Calculated properties

## O_N in a stack of (010)-oriented m-HfO₂ between (001)-oriented TiN electrodes, interface 1, electrode-side interfacial plane, coordination 5 Ti, 9.4×10^13 cm^-2
hybrid DFT (HSE06) results
remark: one site in one model; only its sign was checked against measurements
ΔΦB,n (> 0 when the effective work function increases): -0.07 eV

## V_O defect in a TiN(111)–orthorhombic Hf₀.₅Zr₀.₅O₂–TiN(111) capacitor with 5.6×10¹⁴ cm⁻² of excess oxygen, 1.3 Å from the outermost electrode layer at interface 2, site with 3 Ti + 1 Zr nearest neighbours, areal density 6.3×10¹³ cm⁻²
hybrid DFT (HSE06) results
remark: one site in one model; run without spin; only its sign was checked against measurements
ΔΦB,n (> 0 when the effective work function increases): 0.02 eV

## Hf site occupied by Si in a stack of amorphous HfO₂ between two Ti₃AlC(001) contacts, 3.2 Å from the electrode's outer plane at interface 1, in the amorphous HfO2, at a site bonded to 1 Al + 5 O, 7.2×10¹³ per cm²
DFT-PBEsol results
remark: one site in one model; another form of the defect shifts it differently; the oxide holds a little charge at the Fermi level; only its sign was checked against measurements
ΔΦB,n (> 0 when the effective work function increases): -0.20 eV

## oxygen vacancy defect in an amorphous SiO₂ capacitor with top and bottom TaN(001) electrodes and 4.0 more oxygen atoms per nm², interface 2, a-SiO₂ side, 3.9 Å from the electrode's surface plane, site bonded to 2 Si, 8.0×10¹³ /cm²
LAK results
remark: one site in one model; only its sign was checked against measurements
ΔΦB,n (> 0 when the effective work function increases): -0.14 eV

## O vacancy in TiN(001)/m-ZrO₂(010)/TiN(001), interface #2, 4.3 Å from the electrode's outermost atomic layer, in the monoclinic phase of ZrO₂, CN = 3 (Zr), 9.2×10¹³/cm²
LAK results
remark: one site in one model; includes a wider rearrangement of the stack; only its sign was checked against measurements
ΔΦB,n (> 0 when the effective work function increases): 0.09 eV

## H on O's site in a stack of amorphous HfO2 between TaN(001) electrodes with 4.8 more O per nm², 1.9 Å from the electrode's outer plane at interface 1, at a site bonded to 2 Hf + 1 Ta, 8.0×10¹³ per cm²
LAK results
remark: one site in one model; the defect moves or rebonds away from this site; only its sign was checked against measurements
ΔΦB,n (> 0 when the effective work function increases): 0.08 eV

## an O vacancy in a stack of amorphous Al2O3 between TiN(001) electrodes, 2.2 Å from the electrode's outer plane at interface 1, at a site bonded to 3 Al + 1 Ti, 8.6×10¹³ per cm²
DFT-PBEsol results
remark: one site in one model; includes a wider rearrangement of the stack; only its sign was checked against measurements
ΔΦB,n (> 0 when the effective work function increases): 0.05 eV

## substitutional H on the O site in the W(110)/m-HfO₂(010)/W(110) metal–insulator–metal stack, 1.5 Å from the outermost electrode layer at interface 1, site with 1 Hf + 2 W nearest neighbours, areal density 9.4×10¹³ cm⁻²
LAK results
remark: one site in one model; includes another atom's leaving its site; only its sign was checked against measurements
ΔΦB,n (> 0 when the effective work function increases): -0.02 eV